First-principles data

Within DFT (LDA), Pt3GeSe4Te4 [Cm, #8] (remark: doubtful: it includes the strain energy of another functional's geometry) is found to have a mixing energy relative to PtSeTe and GeSeTe in the P21/m structure of -22.49 meV per atom.